Simulation summary

compound & space group & case & theory & remark & result \\
\hline
Sr$_{2}$Pd$_{3}$ZnGe$_{4}$ & P$\bar{4}$m2, no. 115 & uniaxial ε_[001] = +1%, ε$_{⊥}$ = 0 & DFT-PBEsol & - & average DOS within approximately ±0.2 eV of the Fermi level 0.458 states/eV per atom; strain energy 0.801 meV atom⁻¹; tension-positive uniaxial stress 1.245 GPa \\
CoNi$_{2}$Pd$_{2}$Cu$_{3}$ & P4mm, no. 99 & - & DFT-r2SCAN & - & average DOS within approximately ±0.2 eV of the Fermi level 0.544 states/eV per atom; spin polarization around the Fermi energy -40.69 %; largest on-site spin moment 2.161 μ_B \\
NdPt2Zn3 & P6/mmm & - & rMS-RPBEl & doubtful & average DOS within approximately ±0.2 eV of the Fermi level 0.930 states/eV per atom; spin polarization around the Fermi energy 52.42 % \\
Rb2CuTlF6 & Fm-3m & - & PBEsol+U+SOC & - & average DOS within approximately ±0.2 eV of the Fermi level 0.306 states/eV per atom; largest on-site spin moment 0.464 μ_B; largest magnitude of the atomic orbital moment μ$_{L}$ 0.065 μ_B \\